Simulation summary

## V3Re4N6 (space group P-6m2)
r2SCAN results
elastic shear modulus: 247 GPa
Young's modulus: 609 GPa

## V3O4 (space group I41md, #109)
r²SCAN+U results
elastic shear modulus: 62 GPa
Young's modulus: 167 GPa

## TlCoRhO4 (space group P21/m, #11)
r2SCAN results
elastic shear modulus: 30 GPa
Young's modulus: 80 GPa

## KRu2Sb2 (space group I4/mmm, #139)
r²SCAN+rVV10 results
elastic shear modulus: 28 GPa
Young's modulus: 71 GPa

## Ac4Be3O9 (space group P21, #4)
r2SCAN results
elastic shear modulus: 55 GPa
Young's modulus: 139 GPa

## W7ReSi4 (space group C2, #5)
r2SCAN results
elastic shear modulus: 157 GPa
Young's modulus: 402 GPa

## Hf3Ti2Ta7Au3 (space group Cmmm, #65)
PBEsol results
elastic shear modulus: 51 GPa
Young's modulus: 139 GPa

## SrCa2O3 (space group Immm)
r2SCAN results
elastic shear modulus: 72 GPa
Young's modulus: 176 GPa

## CaCu2SnSe4 (space group I-4)
r2SCAN results
elastic shear modulus: 13 GPa
Young's modulus: 35 GPa

## Ba5O4 (space group I4/m)
r2SCAN results
elastic shear modulus: 29 GPa
Young's modulus: 72 GPa

## Rb2LiFeF6 (space group Fm-3m, #225)
r²SCAN+U results
elastic shear modulus: 23 GPa
Young's modulus: 59 GPa

## chalcopyrite ZnSnP2
r2SCAN results
elastic shear modulus: 44 GPa
Young's modulus: 109 GPa